Simulation summary

With r2SCAN+SOC, we obtain for Hf substituting for Zr (site 2 of 2) in Zr2Ta2WC5 in Cm (1 in 6) (remark: doubtful: it includes the strain energy of another functional's geometry) a substitutional energy of -0.12 eV.